First-principles data

Na2NiSnO4 (P2/c) (start: r²SCAN) was studied in DFT (r2SCAN), where its E_g (r2SCAN starting point of G0W0) equals 2.25 eV.